Simulation summary

MgRhCuIn (space group F-43m); r2SCAN; density 8.10 g/cm³; cohesive energy 3.69 eV/atom; states at Fermi level 0.41 per eV per atom
tetragonal cesium tin iodide; r2SCAN+rVV10; density 4.57 g/cm³; energy above competing phases 20 meV/atom; cohesive energy 2.77 eV/atom
orthorhombic BeMnF₄ (space group Pnma, #62); r2SCAN+U; density 3.17 g/cm³; energy above competing phases 31 meV/atom
trigonal Th₂NCl₂ (space group P3̄m1, #164); r2SCAN+rVV10; density 7.92 g/cm³; energy above competing phases 121 meV/atom; cohesive energy 6.06 eV/atom; states at Fermi level 0.57 per eV per atom
rhombohedral LiGeP (space group R3̄m, #166); rev-vdW-DF2; density 3.50 g/cm³; states at Fermi level 0.039 per eV per atom
Cs2MnF5 (space group P4/mmm); r2SCAN+U; density 3.97 g/cm³; energy above competing phases -28 meV/atom
monoclinic MoP₈ (space group C2/m, #12); r2SCAN; density 3.51 g/cm³; cohesive energy 3.81 eV/atom; states at Fermi level 0.10 per eV per atom
mercury indium sulfide thiospinel; r2SCAN; density 5.66 g/cm³; energy above competing phases -27 meV/atom; cohesive energy 3.08 eV/atom; vs experiment: density 5.815 g/cm³ (spinel, calculated from lattice parameter, X-ray density)